Calculated properties

AuInTe₂, Te_In (q = 0) in a sheet, simulation box of 32 atoms / DFT-HSE06 / separation of the outermost nuclei along the surface normal 3.784 angstrom / avg. 1NN radial relaxation around the defect (+ outward, − inward) 0.167 angstrom / maximum host-atom displacement Δr_max 0.476 angstrom